With r²SCAN+U, we obtain for NaPuO3 [Pnma] a ΔEf of -2.72 eV atom⁻¹.

Calculations on K3Nd2SbTe6 [C2/m] with r²SCAN+rVV10 yield a ΔEf of -1.31 eV atom⁻¹.